Simulation summary

| Formula | Theory | Remark | Result |
|---|---|---|---|
| pseudomorphic Pd overlayer on Zn(0001) | DFT (PBEsol) | the same calculation in r2SCAN+rVV10 missed its lab check on wetting | differential formation energy per atom of monolayer 1, unstrained bulk metal reference (wetting if negative) 0.08 eV; energy per atom to add ML 2, referenced to strain-free bulk metal 0.13 eV; energy per atom to add ML 3, referenced to strain-free bulk metal 0.14 eV; surface energy change Δγ at 1 ML, with the film metal referenced to its bulk 0.22 J/m2; cohesive energy per atom of the first monolayer on the substrate, including film–substrate bonding, vs. free atoms (positive = bound) 4.36 eV; energy cost per atom of placing the first monolayer in the second layer, with the substrate's top layer above it -0.48 eV |
| pseudomorphic V on Ta(100) | RPBE | the same calculation in r2SCAN+rVV10 missed its lab check on wetting | differential formation energy per atom of monolayer 1, unstrained bulk metal reference (wetting if negative) 0.01 eV; energy per atom to add ML 2, referenced to strain-free bulk metal 0.14 eV; energy per atom to add ML 3, referenced to strain-free bulk metal 0.13 eV; surface energy change Δγ at 1 ML, with the film metal referenced to its bulk 0.01 J/m2; cohesive energy per atom of the first monolayer on the substrate, including film–substrate bonding, vs. free atoms (positive = bound) 4.83 eV; energy cost per atom of placing the first monolayer in the second layer, with the substrate's top layer above it 0.04 eV |
| Fe grown pseudomorphically on the clean TiN(100) surface | rev-vdW-DF2 | the same calculation in r2SCAN+rVV10 missed its lab check on wetting | differential formation energy per atom of monolayer 1, unstrained bulk metal reference (wetting if negative) 1.34 eV; energy per atom to add ML 2, referenced to strain-free bulk metal -0.51 eV; energy per atom to add ML 3, referenced to strain-free bulk metal 0.20 eV; surface energy change Δγ at 1 ML, with the film metal referenced to its bulk 2.41 J/m2; cohesive energy per atom of the first monolayer on the substrate, including film–substrate bonding, vs. free atoms (positive = bound) 3.69 eV |
| pseudomorphic Mg overlayer on Ti(0001) | RPBE | the same calculation in r2SCAN+rVV10 missed its lab check on wetting; the slab's magnetism may be an artefact | differential formation energy per atom of monolayer 1, unstrained bulk metal reference (wetting if negative) -0.30 eV; energy per atom to add ML 2, referenced to strain-free bulk metal -0.02 eV; energy per atom to add ML 3, referenced to strain-free bulk metal 0.06 eV; surface energy change Δγ at 1 ML, with the film metal referenced to its bulk -0.64 J/m2; cohesive energy per atom of the first monolayer on the substrate, including film–substrate bonding, vs. free atoms (positive = bound) 1.64 eV; energy cost per atom of placing the first monolayer in the second layer, with the substrate's top layer above it 0.72 eV |